Calculated properties

- tungsten (Im-3m), ordered Pt-for-W substitution (1 per 16 W sites), W15Pt cell in Pm-3m, no net charge: RPBE mean a-axis lattice parameter in terms of the host cell 3.196 Å
- Ru (P63/mmc), ordered alloy with Cu on 1 of 16 Ru sites, neutral Ru15Cu cell of symmetry P-6m2: r2SCAN meta-GGA mean a-axis lattice parameter in terms of the host cell 2.699 Å, average lattice parameter c referred to the host unit cell 4.252 Å
- molybdenum (Im-3m), ordered Fe-for-Mo substitution (1 per 16 Mo sites), Mo15Fe cell in Pm-3m, no net charge: r2SCAN meta-GGA mean a-axis lattice parameter in terms of the host cell 3.139 Å, μ(Fe) 2.81 μB
- Cu (Fm-3m), ordered alloy with Os on 1 of 16 Cu sites, neutral Cu15Os cell of symmetry Im-3m: r2SCAN meta-GGA mean a-axis lattice parameter in terms of the host cell 3.597 Å